## GeV2O6 (space group P-1, triclinic)
r2SCAN+U results
average Ge vibrational frequency ωav: 268 1/cm
average V vibrational frequency ωav: 307 1/cm
average O vibrational frequency ωav: 482 1/cm